Simulation summary

TlNp2Br8 (P-1)
functional: r2SCAN+U
dNN(Np–Br): 2.86 Å
dNN(Tl–Br): 3.38 Å

V5Ru2Ir (I4/mmm)
functional: DFT (r2SCAN)
interband ε2 averaged over 800–2500 nm: 43

orthorhombic V12CoGa3 (Pmmm, orthorhombic)
functional: DFT (r2SCAN)
V–V nearest-neighbor distance: 2.18 Å
dNN(V–Co): 2.57 Å
dNN(V–Ga): 2.61 Å

orthorhombic FrAcMnSe3 (Cmcm, orthorhombic)
functional: DFT (r2SCAN)
antiferromagnetic transition temperature: 32 K
mean-field critical temperature: 110 K
ΘCW: -141 K
magnon bandwidth: 13 meV
highest magnon speed: 8.8 km s⁻¹
smallest spin wave velocity: 0.30 km s⁻¹

orthorhombic TiNbAuZn (Pmmm, orthorhombic)
functional: DFT (r2SCAN)
real part of the dielectric function at 633 nm: -2.9
imaginary part of the dielectric function at 633 nm: 16

Rb4Au6S5 (P-62c)
functional: r2SCAN+rVV10
formation enthalpy: -0.71 eV/atom

cubic ScMg16Al12 (I-43m, cubic)
functional: DFT (r2SCAN)
ε″ (interband, 0.5 eV): 130
ε″ (interband, 0.75 eV): 80
ε″ (interband, 1 eV): 68
ε″ (interband, 1.25 eV): 72
ε″ (interband, 1.5 eV): 62
ε″ (interband, 2 eV): 27

orthorhombic Ca3GaSb3 (Pnma, orthorhombic)
functional: r2SCAN+rVV10
average Bader volume of Ca: 15.2 Å^3
average Bader volume of Ga: 20.1 Å^3
average Bader volume of Sb: 46.1 Å^3

C7H6ClNO5 (P21)
functional: r2SCAN+rVV10
energy separation between the two highest valence bands: 0.00 eV

monoclinic Zn4O(AsO4)2 (P21/c, monoclinic)
functional: DFT (r2SCAN)
elastic stiffness C44: 45.1 GPa
elastic stiffness C55: 46.6 GPa
elastic stiffness C66: 33.7 GPa
elastic stiffness C15: -8.7 GPa
elastic stiffness C25: -1.3 GPa
elastic stiffness C35: -3.6 GPa

tetragonal KRaBiTeO6 (P4/nmm, tetragonal)
functional: DFT (r2SCAN)
ΔE_hull: 0.0 meV per atom
cohesive energy per atom: 4.18 eV/atom
density: 7.46 g/cm3
ΔEf with SOC: -1.728 eV/atom

orthorhombic CuInS2 (Pna21, orthorhombic)
functional: DFT (r2SCAN)
⟨q_Bader⟩(Cu): 0.53 e
⟨q_Bader⟩(In): 1.31 e
⟨q_Bader⟩(S): -0.92 e